Computed values

With r2SCAN+rVV10//rev-vdW-DF2, we obtain for atomic H adsorbed on Mo(321) precovered with 7.8 H per nm² (1.67 nm² cell) (remark: the same calculation in rev-vdW-DF2 missed its lab check on clean surfaces; the clean surface's cell may differ in width) a change in adsorption energy relative to the clean surface (positive = weaker binding) of 0.10 eV.

Calculations on atomic O adsorbed on Ru(0001) precovered with 5.0 O per nm² (1.59 nm² cell) with rev-vdW-DF2 (remark: this method missed its lab check on clean surfaces; the clean surface's cell may differ in width) yield a change in adsorption energy relative to the clean surface (positive = weaker binding) of 0.55 eV.

Calculations on SiH₃/NiSi(111) (Ni/Si termination, acac precoverage 1.9 × 10¹⁴ cm⁻²) (1.54 nm² cell, acac: acetylacetonate) with r2SCAN+rVV10//rev-vdW-DF2 (remark: the same calculation in rev-vdW-DF2 missed its lab check on clean surfaces; the clean surface's cell may differ in width) yield a change in adsorption energy relative to the clean surface (positive = weaker binding) of 0.11 eV.

Calculations on O* on Ir(111) at an acac* precoverage of 3.1 nm⁻² (1.61 nm² cell, acac: acetylacetonate) with rev-vdW-DF2 (remark: this method missed its lab check on clean surfaces; the layer rearranges into a lower form than its reference; the search may have missed a lower arrangement of the layer; the clean surface's cell may differ in width) yield a change in adsorption energy relative to the clean surface (positive = weaker binding) of 0.14 eV.

With RPBE//rev-vdW-DF2, we obtain for NiCp adsorbed on Al/Ni-terminated NiAl(110) precovered with 0.6 Ni(Cp) per nm² (1.64 nm² cell) (remark: the same calculation in rev-vdW-DF2 missed its lab check on clean surfaces; the clean surface's cell may differ in width) a change in adsorption energy relative to the clean surface (positive = weaker binding) of 0.07 eV.

With optB88-vdW//rev-vdW-DF2, we obtain for MoOCl₄ adsorbed on (112)-oriented, Si-terminated tetragonal MoSi₂ after prior adsorption of 7.3 H atoms/nm² (periodic surface cell of 1.24 square nanometres) (remark: the same calculation in rev-vdW-DF2 missed its lab check on clean surfaces; the layer rearranges into a higher form than its reference, and a lower one may exist; the surface itself rearranges; it may split as it lands) a change in adsorption energy relative to the clean surface (positive = weaker binding) of 0.63 eV.

Calculations on H2 adsorbed on Rh(111) precovered with 9.9 O per nm² (1.01 nm² cell) with r2SCAN+rVV10//rev-vdW-DF2 (remark: the same calculation in rev-vdW-DF2 missed its lab check on clean surfaces; it may split as it lands; the search may have missed a lower arrangement of the layer; the slab's lower magnetic state isn't used; it binds differently on the clean surface) yield a change in adsorption energy relative to the clean surface (positive = weaker binding) of 0.57 eV.

With optB88-vdW//rev-vdW-DF2, we obtain for Si3H8 adsorbed on Si-terminated TaSi2(10-12) precovered with 6.5 I per nm² (1.53 nm² cell) (remark: the same calculation in rev-vdW-DF2 missed its lab check on clean surfaces; the surface itself rearranges; an adsorbed state may be short-lived; it may split as it lands; the search may have missed a lower arrangement of the layer; it binds differently on the clean surface) a change in adsorption energy relative to the clean surface (positive = weaker binding) of 0.45 eV.

Calculations on Al(CH3)3 adsorbed on Al-terminated θ-CuAl2(001) precovered with 2.2 dmap per nm² (1.83 nm² cell, dmap: 1-dimethylamino-2-propoxide) with optB88-vdW//rev-vdW-DF2 (remark: the same calculation in rev-vdW-DF2 missed its lab check on clean surfaces; the surface itself rearranges; the clean surface's cell may differ in width; it binds differently on the clean surface) yield a change in adsorption energy relative to the clean surface (positive = weaker binding) of -0.25 eV.